Simulation summary

HSE gives Fe substituting for Ir in CaMg4Ir (space group Pmma) (1 in 4) a density of states within about 0.4 eV of the Fermi level of 0.440 states/eV per atom, a spin polarisation near the Fermi level of -1.04 %, a net spin moment of the cell of 2.66 μB and a largest spin moment on one atom of 3.075 μB.
GGA-PBEsol predicts that the (11-20) surface of CsNiBr3 (space group P63/mmc) (14.8 Å film) has a surface energy of 0.16 J/m².
BEEF-vdW predicts that Nb3Al2C (space group P4132) has an energy of formation of -0.51 eV per atom.
HISS predicts that PtSn2Nb2S10 (space group Cm) has a computed band gap of 0.48 eV.
r2SCAN+SOC predicts that Ti incorporated on the Zr sublattice (next to 2 N and 2 Ru) in orthorhombic N2 Ru1 Zr4 (space group Cmcm, no. 63) (on 1 of 16 sublattice sites) has a density of states within about 0.4 eV of the Fermi level of 0.453 states/eV per atom.
r²SCAN gives hexagonal Al2 P1 Zr6 (space group P-62m, no. 189) a lattice constant a of 7.589 Å, a lattice constant c of 3.694 Å, a density of 5.699 g/cm³, a mean distance to the nearest neighbour of 2.818 Å and a mean distance from Al to its 9 nearest neighbours of 2.942 Å.
r²SCAN predicts that trigonal Ba1 Ga2 In2 Mg1 (space group P-3m1, no. 164) has a mean distance to the nearest neighbour of 2.996 Å, a lattice constant a of 4.837 Å, a lattice constant c of 7.739 Å, a mean distance from Ga to its 7 nearest neighbours of 2.987 Å and a mean distance from In to its 7 nearest neighbours of 2.974 Å.
r²SCAN gives hexagonal moly disilicide a lattice constant a of 4.584 Å and a lattice constant c of 6.578 Å. Experiment gives MoSi2 (P6222) a = 4.613 Å (C40).
PBEsol+D3(BJ) gives a freestanding sheet of γ′-gallium monoselenide (3 layers thick) an electron affinity of 4.11 eV. When GaSe (phase not stated) is measured, the electron affinity is 3.35 eV.
r²SCAN gives Nb incorporated on the Cu sublattice in stannite-type Cu2ZnGeTe4 (on 1 of 8 sublattice sites) (remark: doubtful: the moment doesn't fit the electron count, so bands are partly filled on this k-mesh) a net spin moment of the cell of 0.800 μB and a largest spin moment on one atom of 0.869 μB.
HSE predicts that a neutral F-site vacancy in rhombohedral F6 Ra1 Sn1 (space group R-3, no. 148) (pure-element reservoirs, 24-atom supercell) has a defect formation energy of 4.79 eV.
r²SCAN gives the (100) facet of monoclinic Ba2 Cu4 Zn5 (space group C2/m, no. 12) (10.2 Å thick film) a work function of 2.46 eV.
r²SCAN gives Pd incorporated on the Au sublattice in rhombohedral Au1 Co1 Ir2 La6 (space group R3, no. 146) (on 1 of 4 sublattice sites) a lattice constant a of 7.218 Å, a lattice constant c of 19.98 Å, a mean distance from the doped site to its 7 nearest neighbours of 3.034 Å and a change in volume per atom of -0.713 %.
BEEF-vdW gives Cd incorporated on the Ir sublattice in cubic Ir1 Mo3 (space group Pm-3n, no. 223) (on 1 of 8 sublattice sites) a density of states within about 0.4 eV of the Fermi level of 1.090 states/eV per atom.
r²SCAN predicts that Sr incorporated on the Ba sublattice (11-fold site) in triclinic Ba2 N3 P1 (space group P-1, no. 2) (on 1 of 12 sublattice sites) has a computed widest gap near the Fermi level of 2.187 eV and a computed gap between filled and empty levels of 2.187 eV.
HISS gives the (11-20) facet of trigonal Mg2 Se1 Te1 (space group P3m1, no. 156) (6.6 Å thick film) a computed smallest direct gap of 3.801 eV.
MVS predicts that a neutral Hf-site vacancy (next to 6 Se) in trigonal Hf2 S3 Se5 Sn2 (space group P3m1, no. 156) (cell size N_atoms = 36) (remark: doubtful: the moment doesn't fit the electron count, so bands are partly filled on this k-mesh) has a net spin moment of the cell of 3.75 μB and a largest spin moment on one atom of 0.402 μB.
HSE gives triclinic Pb7 S2 Se3 Te2 (space group P-1, no. 2) a computed widest gap near the Fermi level of 0.872 eV and a computed gap between filled and empty levels of 0.872 eV.
MS-PBEl predicts that a neutral Sb self-interstitial in trigonal La3 S1 Sb2 (space group P-3m1, no. 164) (cell size N_atoms = 24) (remark: doubtful: the average over energy may be far from the value at the Fermi level itself, and can even change the other way) has a density of states within about 0.4 eV of the Fermi level of 0.289 states/eV per atom.
r2SCAN+rVV10 predicts that Se incorporated on the Bi sublattice in rhombohedral Au3 Bi2 K1 Rb2 (space group R-3m, no. 166) (on 1 of 8 sublattice sites) has a computed widest gap near the Fermi level of 0.637 eV and a computed gap between filled and empty levels of 0.000 eV.
r²SCAN gives monoclinic Al2 B2 Ga1 In1 Sb6 (space group C2, no. 5) a volume of 26.2 Å³ per atom.
HSE predicts that the (010) surface of Sc3Mn2PdGe3 (space group Amm2) (5.6 Å film) (remark: not the ground state) has a computed band gap of 0.00 eV.
MACE-MPA-0 (machine-learned potential) gives the (11-20) facet of rhombohedral As3 B1 Ga4 Sb2 (space group R3m, no. 160) (4.0 Å thick film) a surface energy of 0.45 J/m².
GGA-PBEsol predicts that hexagonal Ag1 Hf5 Sn3 (space group P63/mcm, no. 193) has a density of states within about 0.4 eV of the Fermi level of 0.683 states/eV per atom.